DFT results

GeTi2SnO6 (P4/mmm) by MACE-MPA-0 (machine-learned potential) => V/N 12.0 Å³/atom
tetragonal TiVC₂ (P4/mmm) by DFT (LDA) => DOS within ~0.2 eV of EF 0.407 states/eV per atom, average Fermi velocity 4.414 10⁵ m/s
tetragonal NiCo₃Si₈ (I4/mmm), -1% (001) biaxial strain by DFT-PBE => lattice constant a 5.333 Å, length of lattice vector c 10.87 Å, density ρ 4.944 g/cc, mean nearest-neighbor separation 2.319 Å, shortest center-to-vertex distance in the Co coordination polyhedron 2.317 Å, largest Co–ligand distance in the first coordination shell 2.320 Å
monoclinic BaSrTi₂O₆ (BST 50/50) (Pm), +1.6% (100) biaxial strain by TPSS => directionally averaged hole effective mass (harmonic mean) 1.176 m₀
hexagonal Na₂S (disodium sulfide) (P6₃/mmc) by DFT-PBE (remark: doubtful: it includes the strain energy of another functional's geometry) => ΔEf -0.97 eV/atom [experiment: Na2S (Fm-3m): formation enthalpy -372.4 kJ/mol (298 K)]
Y4Sb2Se3 (P-43m), on the lattice of Y4Sb2Te3 by r2SCANh => calculated band-gap energy 1.03 eV
trigonal ZnSiPAs (P3m1) by DFT-PBEsol (remark: without LO-TO splitting) => highest-frequency Γ mode without LO–TO splitting 507 cm-1
trigonal ZrSe₂ (zirconium(IV) selenide) (P3̄m1), under uniaxial strain of -1.5% in the [112̄0] direction by GFN1-xTB (tight binding) (remark: doubtful: it relaxed to a cell whose proportions differ from the given one's by over 8%; without LO-TO splitting) => highest-frequency Γ mode without LO–TO splitting 193 cm-1
tetragonal AlIn₂Lu (P4/mmm) by PET-MAD-S 1.6 (machine-learned potential) => C44 38.74 GPa, Poisson's ratio (Voigt–Reuss–Hill average) 0.270, aggregate compressional wave velocity VP 3.679 km s⁻¹, transverse sound velocity vt of the polycrystalline aggregate 2.067 km s⁻¹, θD from elastic constants 245.7 K
rhombohedral AlGa₂ScO₆ (R3), +3% (0001) biaxial strain, out-of-plane dimension fixed by MACE-MPA-0 (machine-learned potential) => elastic strain energy 26.30 meV atom⁻¹, average of the two in-plane principal stresses (tension taken as positive) 13.00 GPa
Ti2SiGe (P-6m2), -0.8% biaxial strain in the (0001) plane by DFT-r2SCAN (remark: without LO-TO splitting) => highest-frequency Γ mode without LO–TO splitting 403 cm-1
molysite (iron trichloride) by DFT (LDA) (remark: not the ground state) => total magnetic moment per atom 1.22 μ_B/atom
rhombohedral Be₂Cd₅S₇ (R3m) by PET-OMat-S (machine-learned potential) => K0 58 GPa
hexagonal TlSr₂AsI₂ (P6̄m2), +1.5% (0001) biaxial strain by DFT-HSE06 => calculated band-gap energy 0.82 eV
trigonal GaInAs₂ (P3m1) by PBE+D3(BJ) => ΔEf -0.21 eV/atom
cubic Hg₃Au (Pm3̄m) by rSCAN => DOS within ~0.2 eV of EF 0.351 states/eV per atom
tetragonal Zr₂SrBaO₆ (P4/mmm), P4/mmm-ordered, unlike-pair fraction 67% by rigid-ion Morse (force field) (remark: doubtful: the cells may differ in a second way, such as a distortion that only some of them made, so their differences needn't come from the stated change) => V/N 14.6 Å³/atom
SrAl6HfO12 (C2), +0.75% biaxial strain in the (001) plane by DFT-PBE => V/N 12.9 Å³/atom
rhombohedral MgCdSSe (R3m) by PET-OMat-S (machine-learned potential) => lowest Γ-point phonon frequency excluding acoustic modes (imaginary reported as negative) 56.14 cm-1
CdI2-type vanadium(IV) telluride, under uniaxial strain of +2% in the [0001] direction by LDA (VWN) => calculated band-gap energy 0.00 eV
hexagonal Cr₃WHf₉P (P6₃/mmc) by DFT-PBE => total magnetic moment per atom 0.00 μ_B/atom
monoclinic NiCo₂FeB₄ (Pm) by DFT (LDA) (remark: doubtful) => DOS within ~0.2 eV of EF 0.211 states/eV per atom
VMoS2Se2 (P3m1), -0.75% biaxial strain in the (0001) plane by PBE+D3(BJ) (remark: doubtful: the average over energy may be far from the value at the Fermi level itself, and can even change the other way) => DOS within ~0.2 eV of EF 0.287 states/eV per atom
rhombohedral Al₄C₂Ge (R3m) by PET-OMat-S (machine-learned potential) => C11 195.1 GPa, C12 71.98 GPa, C13 58.29 GPa, C33 101.8 GPa, C44 -41.72 GPa